Simulation summary

## double perovskite Sr2YSbO6, (010) face, 11.7 Å film
SG4 results
ionization energy: 5.50 eV

## Rb2Li2PbO4 in C2/m, (010) face, 3.4 Å film
LDA results
ionization energy: 4.15 eV

## KFeMo2O8 in P-3m1, (10-10) face, 9.8 Å film
HSE06 results
ionization energy: 6.42 eV

## Be3N2, (10-10) film, about 7 Å thick
HISS results
ionization energy: 6.16 eV

## Cu2Ge3O8 in C2/m, (100) face, 9.6 Å film
PBEsol results
remark: not the ground state
ionization energy: 6.26 eV

## SrCa4S5 in C2/m, (100) surface, 11.6 Å film
PBEsol+D3(BJ) results
ionization energy: 4.54 eV

## K2BF6 in Cm, (010) face, 10.4 Å film
HSE06 results
ionization energy: 7.20 eV

## PtSiS, film, in (100) orientation,, about 9 Å thick, with Se for the outermost S
HSE06 results
ionization energy: 5.19 eV

## K2AgAuS2 in C2/m, (010) face, 12.6 Å film
HISS results
ionization energy: 5.51 eV

## B7N4P3 in Cm, ultrathin sheet, 2 layers
r2SCAN+D3(BJ) results
remark: doubtful
ionization energy: 4.36 eV

## CaB2C2 in I4/mcm, (100) face, 10.7 Å film
revTPSS results
ionization energy: 5.07 eV

## SrCuBi in P63/mmc, (11-20) face, 4.6 Å film
HSE12 results
ionization energy: 4.16 eV